{"compound": "H-terminated Ge(100)-(2×1) (one H per dimer atom)", "system": "etch step (*Ge)2(*GeH)Ge• + F2(g) → (*Ge)2(*GeH)GeF + F(g) (the dangling bond taking F from F2), supercell cross-section 1.28 nm²", "method": "HSE06-D3(BJ)//r2SCAN+rVV10", "remark": "its k-points omit Γ, so the gap may be too wide", "theoretical energy gap E_g of the thin slab with its surface states prior to the reaction [eV]": 1.09, "highest occupied level of the slab relative to the vacuum level before reaction [eV]": -5.11, "slab conduction band minimum (CBM) including surface states, relative to vacuum, before reaction [eV]": -4.02}
{"compound": "non-crystalline SiO2 bearing 4.1 fluorine atoms per nm²", "system": "etch step (*O)SiF3 + H2O(g) → *OH + SiF3(OH)(g) (H2O breaking the last Si-O back bond; once the site has reacted with 2 HF), reacting Si initially has nearest neighbors F at 1.56, 1.57 and 1.57 Å and O at 1.60 Å and loses its bond to the one at 1.60 Å, 1.45 nm² cell", "method": "HSE06-D3(BJ)//r2SCAN+rVV10", "remark": "one edge is a state of the slab's back; one patch of a glass that a learned potential made; one site of one small amorphous model; the surface is metastable, as it has a lower form", "theoretical energy gap E_g of the thin slab with its surface states prior to the reaction [eV]": 7.71, "highest occupied level of the slab relative to the vacuum level before reaction [eV]": -9.67, "slab conduction band minimum (CBM) including surface states, relative to vacuum, before reaction [eV]": -1.96, "theoretical electronic gap of the thin slab model at the TS geometry, counting surface states [eV]": 7.64, "theoretical thin-slab band gap including surface states after the reaction step and removal of any gaseous product [eV]": 7.60, "highest occupied eigenvalue of the reacted slab, referenced to the vacuum level, with no gas-phase products present [eV]": -9.44}